{"compound": "U3Si", "space_group": "I4/mcm", "system": "(101) surface, 4.8 Å film", "method": "PBEsol", "E_vac − EF [eV]": 3.68}
{"compound": "(010)-oriented orthorhombic TiAl surface", "space_group": "Pmma, no. 51", "system": "13.5 Å thick", "method": "mBEEF", "E_vac − EF [eV]": 4.13}
{"compound": "Pt3Zn2", "space_group": "R-3m", "system": "(0001) surface, 10.6 Å film", "method": "HSE06", "remark": "doubtful", "E_vac − EF [eV]": 5.05}
{"compound": "(112̄0)-oriented rhombohedral InSnSb surface", "space_group": "R3m, no. 160", "system": "8.5 Å thick", "method": "r2SCAN+SOC", "E_vac − EF [eV]": 4.42}
{"compound": "(110)-oriented tetragonal CaAlSi surface", "space_group": "I4₁md, no. 109", "system": "13.4 Å thick", "method": "LDA", "E_vac − EF [eV]": 3.82}
{"compound": "MgYZn", "space_group": "P-62m", "system": "(10-10) surface, 12.9 Å film", "method": "PBEsol", "E_vac − EF [eV]": 3.18}
{"compound": "(110)-oriented tetragonal Zr₅Ru₄Ni surface", "space_group": "P4/mmm, no. 123", "system": "6.8 Å thick", "method": "PBEsol", "E_vac − EF [eV]": 4.27}
{"compound": "Sc6Cu5Zn", "space_group": "Cmmm", "system": "(010) surface, 13.7 Å film", "method": "HSE06", "E_vac − EF [eV]": 3.64}
{"compound": "(0001)-oriented hexagonal NpI₃ surface", "space_group": "P6₃/m, no. 176", "system": "9.1 Å thick", "method": "optPBE-vdW", "remark": "not the ground state; doubtful", "E_vac − EF [eV]": 4.82}
{"compound": "(112̄0)-oriented rhombohedral Pt₂NiAg surface", "space_group": "R3̄m, no. 166", "system": "5.5 Å thick", "method": "HISS", "E_vac − EF [eV]": 4.59}
{"compound": "Li₂NiO₂", "system": "(0001)-cut slab, thickness ≈ 10 Å, Ag substituted for the outermost Li", "method": "r2SCAN", "E_vac − EF [eV]": 4.65}
{"compound": "(101̄0)-oriented trigonal Fe₄Co surface", "space_group": "P3̄m1, no. 164", "system": "6.3 Å thick", "method": "r2SCAN", "remark": "doubtful", "E_vac − EF [eV]": 4.15}
{"compound": "(010)-oriented monoclinic Fe₃CoNi₆ surface", "space_group": "P2₁/m, no. 11", "system": "6.0 Å thick", "method": "WC", "E_vac − EF [eV]": 4.78}
{"compound": "(100)-oriented orthorhombic Sc₅Sb₄Se surface", "space_group": "Immm, no. 71", "system": "8.1 Å thick", "method": "LDA", "E_vac − EF [eV]": 4.19}
{"compound": "rhombohedral CuO₂", "space_group": "R3̄m, no. 166", "system": "2D sheet, layer count 2", "method": "r2SCAN+D3(BJ)", "E_vac − EF [eV]": 7.86}
{"compound": "(101̄0)-oriented trigonal Ti₂Ru₃Ga surface", "space_group": "P3̄m1, no. 164", "system": "3.7 Å thick", "method": "r2SCAN+SOC", "E_vac − EF [eV]": 4.31}